DFT results

RPBE at r2SCAN's lattice gives N_O–N_O in o-HfO₂ [Pca2₁] (charge +1, at a 3-fold site of O, C1 symmetry, local vibrational mode: the only one, mainly a stretch of N-N) (remark: its lab check passed, but had no case like this) a harmonic frequency of 1069 cm^-1. r2SCAN+rVV10 predicts that the band of the Hf-O stretch of O bonded to Hf and Ti (mixed with the Hf-O stretch of OH bonded to Hf; one mode per cell) at the reacting site after the step Hf-O-H* + Ti(OMe)4 → Hf-O-Ti(OMe)3* + MeOH (earlier: HfCl4 binds at O-H and loses Cl as HCl, then H2O replaces the grafted group's Cl with OH, releasing HCl (three times)) on (101) surface of α-cristobalite SiO₂ with 4.9 Q³ silanols/nm² (1.6 nm² surface cell) (remark: such values missed their lab check in r2SCAN+rVV10; the product may have lower forms; less sure, as it couples to atoms that were held) has a harmonic vibrational frequency of 489 cm^-1 and a harmonic vibrational frequency upon H-to-D isotopic substitution of 471 cm^-1. DFT-r2SCAN gives O on C's site next to interstitial H in 3C-SiC [F-43m] (3C polytype, charge +1, C2v symmetry, local vibrational mode: the 3rd highest of 3) (remark: may lie within the host's longitudinal optical band) a harmonic frequency of 1020 cm^-1 and a harmonic vibrational frequency (90-site supercell, single k-point) of 1018 cm^-1. HSE06 at r2SCAN's lattice gives Li_Zn in zinc-blende ZnSe [F4̄3m] (charge -1, Td symmetry, local vibrational mode: the only one, 3-fold degenerate) a harmonic vibrational frequency (64-site supercell, single k-point) of 388 cm^-1.